{"formula": "Cs6Ba2CaI12", "sg": "R-3, #148", "xc": "DFT-r2SCAN", "magnetic moment per atom [μB/atom]": 0.00}
{"formula": "SrNiIn2O5", "sg": "C2/m, #12", "xc": "r²SCAN+U", "magnetic moment per atom [μB/atom]": 0.00}
{"formula": "CoAl2Se4", "sg": "P-42c, #112", "xc": "r²SCAN+rVV10", "magnetic moment per atom [μB/atom]": 0.00}
{"formula": "HfMn3Co4", "sg": "Im-3m, #229", "xc": "DFT-r2SCAN", "magnetic moment per atom [μB/atom]": 1.68}
{"formula": "AgZnBSe3", "sg": "Cc, #9", "xc": "r²SCAN+rVV10", "magnetic moment per atom [μB/atom]": 0.00}
{"formula": "MgS (magnesium sulfide)", "sg": "P6_3/m, #176", "xc": "DFT-r2SCAN", "magnetic moment per atom [μB/atom]": 0.00}
{"formula": "W2MoO7", "sg": "Cmmm", "xc": "r²SCAN+U+rVV10", "magnetic moment per atom [μB/atom]": 0.40}
{"formula": "FeSi3", "sg": "P-1", "xc": "DFT-r2SCAN", "remark": "the magnetic order is undecided", "magnetic moment per atom [μB/atom]": 0.05}
{"formula": "Sc2MnCo3", "sg": "P63/mmc", "xc": "rev-vdW-DF2", "remark": "the magnetic order is undecided", "magnetic moment per atom [μB/atom]": 0.33}
{"formula": "NaInSe2", "sg": "I4_1/amd, #141", "xc": "r²SCAN+rVV10", "magnetic moment per atom [μB/atom]": 0.00}
{"formula": "NiNb3S6", "sg": "P6_322, #182", "xc": "DFT-r2SCAN", "magnetic moment per atom [μB/atom]": 0.00}
{"formula": "Ni2TeS2", "sg": "P-3, #147", "xc": "r²SCAN+rVV10", "magnetic moment per atom [μB/atom]": 0.04}
{"formula": "TaO2(CO2)2", "sg": "C2/m, #12", "xc": "r²SCAN+rVV10", "magnetic moment per atom [μB/atom]": 0.11}
{"formula": "NaFe5O8", "sg": "P4_332, #212", "xc": "r²SCAN+U", "magnetic moment per atom [μB/atom]": 0.36}
{"formula": "NbTeF2", "sg": "P4/mmm, #123", "xc": "r²SCAN+rVV10", "magnetic moment per atom [μB/atom]": 0.00}
{"formula": "inverse spinel nickel manganite", "sg": "P4_122, #91", "lab value": "NiMn2O4 (phase not stated): saturation moment per atom 0.05 μB (4.2 K, cation distribution parameter y = 0.74)", "xc": "r²SCAN+U", "magnetic moment per atom [μB/atom]": 0.86}
{"formula": "MnIr2O5", "sg": "C2/c", "xc": "r²SCAN+U", "magnetic moment per atom [μB/atom]": 0.00}
{"formula": "Pd3Hg5Te", "sg": "Pnma, #62", "xc": "r²SCAN+rVV10", "magnetic moment per atom [μB/atom]": 0.00}
{"formula": "CrB2 (chromium diboride)", "sg": "P6_3/mmc, #194", "xc": "DFT-r2SCAN", "magnetic moment per atom [μB/atom]": 0.00}
{"formula": "MgMoF8", "sg": "P-1, #2", "xc": "r²SCAN+rVV10", "magnetic moment per atom [μB/atom]": 0.00}
{"formula": "SrGa2GeN4", "sg": "Pca2_1, #29", "xc": "DFT-r2SCAN", "magnetic moment per atom [μB/atom]": 0.00}
{"formula": "Mg3O2", "sg": "P4/nmm", "xc": "DFT-r2SCAN", "magnetic moment per atom [μB/atom]": 0.00}
{"formula": "Ti6Mo2Fe11", "sg": "P-6m2, #187", "xc": "DFT-r2SCAN", "magnetic moment per atom [μB/atom]": 0.95}
{"formula": "BaCrMoTe4", "sg": "P1", "xc": "DFT-r2SCAN", "remark": "the magnetic order is undecided", "magnetic moment per atom [μB/atom]": 0.46}